Relaxed structures from a DFT study of Ta substituting for Co at the coincidence interface of Si-terminated CoSi2(111) with β-Si3N4(0001)

They can include metastable forms and reference structures, such as a clean host or a free molecule. Learned potentials proposed many of the starting structures, and made any amorphous part.

A periodic cell (Co19N32Si64Ta), relaxed in r2SCAN with the first 26 atoms held:
116
Lattice="7.5171 0 0 -3.7586 6.51 0 3.7586 -2.17 27.2728" pbc="T T T"
Si 3.755 2.171 0.519
Si 0.167 2.176 0.615
Si -1.964 5.275 0.615
Si 1.785 5.571 0.615
Si 9.728 -1.459 23.218
Si 5.142 -1.187 23.218
Si 7.67 2.648 23.218
N -0.004 4.341 23.22
N 2.367 0.247 23.263
N 6.115 1.931 23.263
N 2.783 4.335 23.263
N 8.937 -1.884 24.659
N 5.17 -0.29 24.659
N 8.434 2.176 24.659
Si 2.268 1.125 24.775
Si 5.404 1.406 24.775
N 3.755 2.171 24.774
Si 3.593 3.982 24.775
Si 9.295 -1.256 26.278
Si 5.535 -0.913 26.278
Si 7.711 2.172 26.278
Si 3.755 2.171 26.638
Co 7.246 -2.151 27.038
Co 9.51 0.845 27.038
Co 5.784 1.308 27.038
Co -0.004 4.341 27.212
Si 3.701 0.013 2.1
Si 5.645 3.202 2.101
Si 1.913 3.289 2.103
Si 7.51 -0.002 2.191
Co 0.043 2.179 2.862
Co 3.756 2.168 2.856
Co -1.9 5.378 2.864
Co 1.842 5.46 2.864
Si 1.894 1.065 3.635
Si 5.646 1.11 3.635
Si -0.003 4.34 3.649
Si 3.729 4.337 3.636
Si -0.006 2.177 5.156
Si 3.758 2.17 5.156
Si -1.873 5.426 5.157
Si 1.876 5.418 5.157
Co 1.872 1.097 5.923
Co 5.627 1.073 5.923
Co 3.77 4.337 5.924
Co -0.002 4.339 5.96
Si 3.74 -0.012 6.69
Si 7.514 0 6.661
Si 5.652 3.245 6.69
Si 1.874 3.273 6.692
Si 5.687 1.009 8.159
Si 1.792 1.085 8.159
Si 0.004 4.342 8.238
Si 3.806 4.421 8.16
Co 7.521 0.003 9.045
Co 3.648 0.001 9.064
Si 3.762 2.172 9.101
Co 5.701 3.158 9.065
Co 1.94 3.359 9.066
Si 0.156 2.131 9.778
Si -1.988 5.318 9.777
Si 1.845 5.58 9.777
Si 3.407 -0.257 11.297
Si 6.047 3.084 11.296
Si 1.832 3.697 11.297
Si 7.52 0.005 11.405
Ta 3.763 2.176 11.474
Co 5.42 -0.691 12.193
Co 0.45 2.171 12.194
Co 5.413 5.044 12.192
Si 0.003 4.346 12.679
Si 1.984 0.762 12.935
Si 5.875 1.342 12.935
Si 3.425 4.421 12.934
Si 5.215 -1.066 14.457
Si 0.225 2.535 14.457
N 0.001 4.345 14.49
Si 5.838 5.055 14.457
N 2.343 0.236 14.567
N 6.146 1.917 14.567
N 2.789 4.371 14.566
N 3.758 2.174 15.948
N 5.14 -0.207 15.962
Si 2.391 1.166 15.987
Si 5.315 1.494 15.986
N 1.005 2.169 15.963
Si 3.569 3.862 15.986
N 5.131 4.56 15.962
Si 5.13 -1.143 17.412
N 2.364 0.218 17.43
N 6.148 1.945 17.43
Si 0.2 2.644 17.413
N -0.001 4.343 17.387
N 2.761 4.358 17.43
Si 5.944 5.019 17.413
N 5.155 -0.21 18.869
Si 2.387 1.144 18.888
Si 5.333 1.501 18.887
N 0.994 2.154 18.87
N 3.757 2.173 18.879
Si 3.551 3.874 18.887
N 5.122 4.575 18.869
Si 9.699 -1.491 20.324
Si 5.129 -1.143 20.323
N 2.363 0.219 20.344
N 6.145 1.942 20.344
Si 7.716 2.64 20.324
N -0.002 4.342 20.31
N 2.762 4.356 20.344
N 5.158 -0.224 21.78
Si 2.377 1.159 21.803
Si 5.322 1.484 21.802
N 0.98 2.155 21.781
N 3.756 2.172 21.808
Si 3.567 3.872 21.803
N 5.129 4.583 21.78

A periodic cell (Co19N32Si64Ta), relaxed in r2SCAN with the first 26 atoms held:
116
Lattice="7.5171 0 0 -3.7586 6.51 0 3.7586 -2.17 27.2728" pbc="T T T"
Si 3.755 2.171 0.519
Si 0.167 2.176 0.615
Si -1.964 5.275 0.615
Si 1.785 5.571 0.615
Si 9.728 -1.459 23.218
Si 5.142 -1.187 23.218
Si 7.67 2.648 23.218
N -0.004 4.341 23.22
N 2.367 0.247 23.263
N 6.115 1.931 23.263
N 2.783 4.335 23.263
N 8.937 -1.884 24.659
N 5.17 -0.29 24.659
N 8.434 2.176 24.659
Si 2.268 1.125 24.775
Si 5.404 1.406 24.775
N 3.755 2.171 24.774
Si 3.593 3.982 24.775
Si 9.295 -1.256 26.278
Si 5.535 -0.913 26.278
Si 7.711 2.172 26.278
Si 3.755 2.171 26.638
Co 7.246 -2.151 27.038
Co 9.51 0.845 27.038
Co 5.784 1.308 27.038
Co -0.004 4.341 27.212
Si 3.7 -0.041 2.097
Si 5.645 3.15 2.09
Si 1.917 3.234 2.099
Si 7.51 -0.064 2.188
Co 0.047 2.112 2.85
Co 3.752 2.109 2.85
Co -1.905 5.319 2.856
Co 1.842 5.399 2.854
Si 1.891 0.995 3.629
Si 5.642 1.046 3.609
Si -0.008 4.271 3.613
Si 3.725 4.271 3.626
Si 0.004 2.055 5.143
Si 3.746 2.058 5.144
Si -1.889 5.304 5.144
Si 1.869 5.307 5.144
Co 1.875 0.956 5.918
Co 5.627 0.966 5.885
Co -0.013 4.219 5.902
Co 3.754 4.22 5.913
Si 3.737 -0.136 6.67
Si 7.514 -0.127 6.672
Si 1.868 3.129 6.651
Si 5.632 3.136 6.666
Si 5.614 0.926 8.074
Si 1.865 0.918 8.186
Si -0.045 4.19 8.168
Si 3.795 4.198 8.173
Co 3.727 -0.176 9.014
Co 7.508 -0.142 9.005
Co 5.656 3.049 9.005
Co 1.873 3.119 8.956
Si 3.648 2.061 9.646
Si 1.884 5.169 9.567
Si 0.126 2.06 9.708
Si -1.934 5.241 9.732
Ta 5.631 0.867 10.673
Si 3.43 -0.175 11.317
Si 1.91 3.158 11.273
Si 5.625 3.206 11.321
Si 7.631 -0.214 11.483
Co 3.713 2.022 11.998
Co 0.118 2.034 12.185
Co 5.478 5.146 12.226
Si 0.043 4.255 12.466
Si 3.643 4.061 12.926
Si 1.967 0.956 12.959
Si 5.415 1.151 13.265
N 0.102 4.472 14.311
Si 0.157 2.6 14.432
Si -1.618 5.153 14.426
Si 5.247 -0.882 14.518
N 2.832 4.528 14.454
N 2.302 0.333 14.584
N 6.072 2.06 14.639
N 0.96 2.264 15.946
Si 3.57 3.98 15.928
N 5.168 4.621 15.928
Si 2.35 1.26 15.994
N 3.718 2.278 15.961
N 5.144 -0.115 16.058
Si 5.28 1.602 16.071
N 2.339 0.291 17.426
Si 0.187 2.719 17.422
N -0.001 4.418 17.39
N 2.777 4.437 17.407
Si 5.94 5.09 17.399
Si 5.135 -1.081 17.458
N 6.134 2.032 17.49
N 5.155 -0.162 18.911
Si 2.377 1.194 18.893
Si 5.326 1.548 18.927
N 0.992 2.213 18.871
N 3.751 2.217 18.887
Si 3.554 3.921 18.868
N 5.122 4.625 18.855
Si 9.695 -1.459 20.318
Si 5.13 -1.118 20.341
N 2.355 0.251 20.339
Si 7.715 2.675 20.335
N -0.006 4.374 20.316
N 2.763 4.382 20.337
N 6.145 1.977 20.373
N 5.155 -0.21 21.795
Si 2.377 1.171 21.808
Si 5.317 1.497 21.814
N 0.984 2.172 21.782
N 3.754 2.184 21.811
Si 3.567 3.885 21.796
N 5.127 4.601 21.774

A periodic cell (Co19N32Si64Ta), relaxed in r2SCAN with the first 26 atoms held:
116
Lattice="7.5171 0 0 -3.7586 6.51 0 3.7586 -2.17 27.2728" pbc="T T T"
Si 3.755 2.171 0.519
Si 0.167 2.176 0.615
Si -1.964 5.275 0.615
Si 1.785 5.571 0.615
Si 9.728 -1.459 23.218
Si 5.142 -1.187 23.218
Si 7.67 2.648 23.218
N -0.004 4.341 23.22
N 2.367 0.247 23.263
N 6.115 1.931 23.263
N 2.783 4.335 23.263
N 8.937 -1.884 24.659
N 5.17 -0.29 24.659
N 8.434 2.176 24.659
Si 2.268 1.125 24.775
Si 5.404 1.406 24.775
N 3.755 2.171 24.774
Si 3.593 3.982 24.775
Si 9.295 -1.256 26.278
Si 5.535 -0.913 26.278
Si 7.711 2.172 26.278
Si 3.755 2.171 26.638
Co 7.246 -2.151 27.038
Co 9.51 0.845 27.038
Co 5.784 1.308 27.038
Co -0.004 4.341 27.212
Si 3.7 0.015 2.098
Si 5.642 3.2 2.099
Si 1.915 3.288 2.101
Si 7.51 -0.002 2.192
Co 0.042 2.177 2.862
Co 3.754 2.169 2.862
Co -1.903 5.379 2.864
Co 1.843 5.461 2.864
Si 1.89 1.063 3.64
Si 5.645 1.108 3.641
Si -0.006 4.34 3.625
Si 3.728 4.338 3.642
Si -0.009 2.162 5.162
Si 3.753 2.166 5.163
Si -1.887 5.424 5.163
Si 1.877 5.42 5.164
Co 1.869 1.093 5.928
Co 5.625 1.071 5.927
Co -0.007 4.335 5.911
Co 3.764 4.335 5.929
Si 3.739 -0.005 6.679
Si 7.511 -0.003 6.709
Si 5.64 3.239 6.681
Si 1.878 3.264 6.681
Si 5.589 1.033 8.2
Si 1.853 1.142 8.201
Si -0.005 4.334 8.187
Si 3.817 4.323 8.202
Co 3.643 -0.042 8.991
Co 7.513 -0.003 9.025
Co 5.721 3.173 8.992
Co 1.898 3.366 8.991
Si 0.138 2.144 9.776
Si 3.754 2.167 9.765
Si -1.975 5.312 9.775
Si 1.826 5.555 9.774
Si 3.449 -0.073 11.206
Si 5.848 3.02 11.207
Si 1.97 3.552 11.206
Si 7.514 -0.003 11.322
Co 5.392 -0.622 12.203
Co 0.523 2.144 12.204
Co 5.353 4.979 12.203
Ta 3.754 2.167 12.306
Si -0.003 4.337 12.566
Si 1.852 0.57 12.954
Si 6.092 1.315 12.953
Si 3.324 4.613 12.954
N -0.004 4.338 14.447
Si 5.15 -1.04 14.451
Si 0.278 2.564 14.451
Si 5.836 4.98 14.452
N 2.272 0.169 14.6
N 6.225 1.885 14.598
N 2.765 4.452 14.6
N 3.754 2.169 15.854
N 5.084 -0.195 15.968
Si 2.387 1.145 15.981
Si 5.324 1.497 15.98
N 1.042 2.199 15.968
Si 3.552 3.864 15.982
N 5.137 4.501 15.969
Si 5.12 -1.141 17.409
N 2.354 0.21 17.429
N 6.151 1.936 17.428
Si 0.205 2.642 17.409
N -0.004 4.339 17.384
N 2.758 4.362 17.429
Si 5.939 5.007 17.41
N 5.151 -0.214 18.869
Si 2.382 1.139 18.884
Si 5.333 1.496 18.884
N 0.992 2.152 18.869
N 3.754 2.17 18.852
Si 3.549 3.873 18.885
N 5.12 4.571 18.87
Si 9.698 -1.492 20.324
Si 5.128 -1.146 20.323
N 2.363 0.218 20.342
N 6.141 1.941 20.342
Si 7.713 2.638 20.323
N -0.004 4.34 20.308
N 2.76 4.351 20.342
N 5.158 -0.226 21.779
Si 2.376 1.158 21.803
Si 5.321 1.483 21.803
N 0.978 2.153 21.779
N 3.755 2.171 21.802
Si 3.567 3.871 21.803
N 5.128 4.584 21.779

A slab (Co19N32Si64Ta), relaxed in r2SCAN with the first 26 atoms held:
116
Lattice="7.5171 0 0 -3.7586 6.51 0 0 0 38.84" pbc="T T F"
Si 0.153 2.648 15.513
N -0.004 4.341 15.516
Si -1.548 5.051 15.513
Si 1.383 5.323 15.513
N 2.367 0.247 15.559
N 6.115 1.93 15.559
N 2.783 4.335 15.559
N 0.917 2.176 16.954
N -2.339 4.626 16.954
N 1.41 6.22 16.954
Si 2.268 1.125 17.071
Si 5.404 1.406 17.071
N 3.755 2.171 17.07
Si 3.593 3.981 17.071
Si 0.194 2.171 18.574
Si -1.982 5.254 18.574
Si 1.775 5.597 18.574
Si 3.755 2.171 18.934
Co 1.993 0.845 19.334
Co 5.784 1.308 19.334
Co 3.487 4.359 19.334
Co -0.004 4.341 19.508
Si 7.513 0.001 20.088
Si 3.926 0.006 20.184
Si 1.795 3.105 20.184
Si 5.544 3.401 20.184
N -0.004 4.34 6.496
N 2.316 0.265 6.724
N 6.125 1.878 6.723
N 2.824 4.369 6.724
Si -0.03 2.67 6.977
Si -1.437 5.198 6.978
Si 1.456 5.153 6.977
Si 2.369 1.163 8.143
Si 5.32 1.474 8.143
Si 3.575 3.875 8.143
N 3.755 2.171 8.185
N 1.012 2.252 8.243
N -2.32 4.505 8.243
N 1.297 6.265 8.243
N 2.315 0.241 9.672
N 6.146 1.888 9.672
Si 0.178 2.627 9.723
N -0.004 4.34 9.678
N 2.804 4.382 9.672
Si -1.579 5.04 9.723
Si 1.39 5.355 9.723
Si 2.382 1.146 11.143
Si 5.329 1.494 11.143
N 3.755 2.171 11.148
Si 3.554 3.872 11.143
N 0.991 2.162 11.164
N -2.388 4.568 11.164
N 1.386 6.292 11.164
N 2.36 0.224 12.618
N 6.138 1.936 12.618
Si 0.192 2.637 12.617
N -0.004 4.341 12.608
N 2.766 4.352 12.618
Si -1.576 5.023 12.618
Si 1.374 5.361 12.618
Si 2.376 1.156 14.087
Si 5.323 1.484 14.086
N 0.976 2.151 14.074
N 3.755 2.171 14.098
Si 3.565 3.872 14.087
N -2.389 4.587 14.074
N 1.402 6.284 14.074
Si 1.887 1.03 21.673
Si 5.676 1.133 21.672
Si 3.696 4.361 21.673
Si -0.005 4.345 21.769
Co 3.811 0.013 22.445
Co 7.511 0.003 22.443
Co 1.853 3.203 22.443
Co 5.596 3.306 22.446
Si -0.042 2.172 23.227
Si 3.754 2.173 23.223
Si 1.894 5.396 23.227
Si -1.868 5.461 23.229
Si 3.773 0.006 24.753
Si 7.511 0.007 24.752
Si 1.86 3.244 24.751
Si -1.895 3.282 24.753
Co -0.035 2.175 25.518
Co 3.751 2.178 25.525
Co 1.888 5.408 25.518
Co -1.873 5.459 25.521
Si 1.859 1.112 26.291
Si 5.624 1.071 26.29
Si -0.007 4.347 26.302
Si 3.775 4.349 26.291
Si -0.066 2.156 27.802
Si 3.753 2.179 27.822
Si 1.921 5.394 27.801
Si -1.875 5.496 27.803
Co 5.574 1.009 28.608
Co 1.831 1.184 28.61
Co -0.008 4.347 28.62
Co 3.854 4.339 28.61
Si -1.815 3.156 29.363
Si 1.927 3.375 29.359
Si -0.13 6.509 29.36
Si 7.512 0.007 29.457
Si 5.395 0.855 30.858
Si 1.786 1.421 30.859
Si 4.08 4.266 30.857
Si -0.005 4.35 30.905
Co -1.641 2.872 31.685
Co 2.093 3.669 31.681
Co -0.464 6.507 31.684
Ta -0.006 0.01 32.117
Si 3.754 2.179 32.281
Si 0.406 2.499 32.57
Si -1.811 4.92 32.566
Si 1.393 5.628 32.566

A slab (Co19N32Si64Ta), relaxed in r2SCAN with the first 26 atoms held:
116
Lattice="7.5171 0 0 -3.7586 6.51 0 0 0 38.84" pbc="T T F"
Si 0.153 2.648 15.513
N -0.004 4.341 15.516
Si -1.548 5.051 15.513
Si 1.383 5.323 15.513
N 2.367 0.247 15.559
N 6.115 1.93 15.559
N 2.783 4.335 15.559
N 0.917 2.176 16.954
N -2.339 4.626 16.954
N 1.41 6.22 16.954
Si 2.268 1.125 17.071
Si 5.404 1.406 17.071
N 3.755 2.171 17.07
Si 3.593 3.981 17.071
Si 0.194 2.171 18.574
Si -1.982 5.254 18.574
Si 1.775 5.597 18.574
Si 3.755 2.171 18.934
Co 1.993 0.845 19.334
Co 5.784 1.308 19.334
Co 3.487 4.359 19.334
Co -0.004 4.341 19.508
Si 7.513 0.001 20.088
Si 3.926 0.006 20.184
Si 1.795 3.105 20.184
Si 5.544 3.401 20.184
N -0.004 4.341 6.495
N 2.316 0.265 6.723
N 6.125 1.878 6.723
N 2.824 4.37 6.723
Si -0.029 2.67 6.977
Si -1.437 5.198 6.977
Si 1.456 5.154 6.977
Si 2.369 1.163 8.143
Si 5.32 1.474 8.143
Si 3.575 3.875 8.143
N 3.755 2.171 8.185
N 1.012 2.252 8.243
N -2.32 4.505 8.243
N 1.297 6.265 8.243
N 2.315 0.241 9.672
N 6.146 1.888 9.672
Si 0.178 2.627 9.723
N -0.004 4.341 9.678
N 2.804 4.383 9.672
Si -1.579 5.04 9.723
Si 1.389 5.355 9.723
Si 2.382 1.146 11.143
Si 5.329 1.494 11.143
N 3.755 2.171 11.148
Si 3.554 3.872 11.143
N 0.991 2.162 11.164
N -2.388 4.569 11.164
N 1.386 6.292 11.164
N 2.36 0.224 12.618
N 6.138 1.936 12.618
Si 0.192 2.638 12.617
N -0.004 4.341 12.608
N 2.766 4.352 12.618
Si -1.576 5.023 12.617
Si 1.374 5.362 12.617
Si 2.376 1.156 14.086
Si 5.322 1.484 14.086
N 0.976 2.151 14.074
N 3.755 2.171 14.098
Si 3.565 3.872 14.086
N -2.389 4.587 14.074
N 1.402 6.284 14.074
Si 1.888 1.034 21.675
Si 5.677 1.129 21.672
Si 3.7 4.361 21.673
Si 0.001 4.345 21.769
Co 3.81 0.013 22.447
Co 7.511 0.003 22.444
Co 1.861 3.208 22.449
Co 5.602 3.301 22.438
Si -0.035 2.171 23.224
Si 3.76 2.174 23.222
Si 1.892 5.401 23.239
Si -1.87 5.455 23.217
Si -1.885 3.27 24.745
Si 3.764 0.007 24.755
Si 7.502 0.006 24.753
Si 1.873 3.259 24.763
Co -0.021 2.178 25.512
Co 3.774 2.177 25.526
Co -1.886 5.43 25.498
Co 1.868 5.434 25.541
Si 1.87 1.09 26.228
Si 5.646 1.09 26.344
Si -0.016 4.346 26.309
Si 3.755 4.354 26.295
Si -0.003 2.177 27.807
Si 3.808 2.194 27.82
Si -1.917 5.432 27.797
Si 1.855 5.456 27.834
Co 1.924 1.107 28.487
Co -0.049 4.348 28.628
Co 3.719 4.359 28.605
Co 5.68 1.109 28.714
Si 1.838 3.252 29.314
Si 3.79 0.005 29.364
Si 5.581 3.292 29.448
Si 0.057 0.01 29.456
Si 1.991 1.115 30.672
Si -0.087 4.348 30.893
Si 3.545 4.304 30.864
Si 5.647 1.139 31.044
Co 1.689 3.108 31.645
Co 3.7 0.014 31.71
Co 5.44 3.469 31.79
Ta -3.372 6.467 32.169
Si 3.673 2.199 32.301
Si 1.797 5.323 32.383
Si -0.274 2.415 32.584
Si -1.289 5.167 32.975
